First-principles data

r2SCAN+rVV10 predicts that GaPSe4 (I-4) has a formation energy of -0.35 eV per atom.